1. Al occupying a Co site at the coincidence-site-lattice Σ5 (310)[001] symmetric tilt boundary in fluorite CoSi2, one impurity atom per 0.89 nm²: RPBE (remark: not checked against measurements) energy change on moving the solute from a substitutional site in bulk CoSi2 to the most stable segregation site -1.96 eV
2. P substituting for Co at the coincidence interface of Si-terminated CoSi2(111) with N-terminated WC-type TaN(0001), substituting for Co 1.5 Å from the interface plane, one solute atom per 0.86 nm², matched at 7:12 surface cells, rotated by 10.9°, TaN strained by -2.2% and -2.2%: r2SCAN (remark: not checked against measurements; an idealized interface, with no sites tried inside the TaN; a lower structure may exist; the clean interface may be only metastable) energy of the segregated solute minus that of the solute on a substitutional site in bulk CoSi2 0.06 eV